Computed values

Formula; Space group; Theory; abs. cross section per particle volume (small sphere in water, 400–700 nm) [μm²/μm³]; abs. cross section per particle volume (small sphere in water, 700–1350 nm) [μm²/μm³]
hexagonal CGeNbTi; P-6m2; r²SCAN; 14; 6.1
hexagonal AuMgZn; P6_3/mmc; r²SCAN; 17; 1.7
orthorhombic La2MoN3; Immm; r²SCAN; 20; 6.2
rhombohedral O6ScSr2Te; R-3; r²SCAN; 1.5; 3.3
MnPd6Cu; Fm-3m; r²SCAN; 16; 4.2
Sc2SnO2; I4/mmm; r²SCAN; 22; 8.1
monoclinic C6Ti5W; C2/m; r²SCAN; 8.8; 9.3
tetragonal Hf2Ni3Zn; P4mm; r²SCAN; 8.8; 5.2
pyrite-type silicon diarsenide; Pa-3; r²SCAN; 6.4; 2.9
tetragonal Ag3Al4Ca2In; P-4m2; r²SCAN; 21; 5.9
tetragonal AsS4Sc4; I4/m; r²SCAN; 13; 9.1
monoclinic AgNiSb4; P2_1/c; r²SCAN; 11; 3.3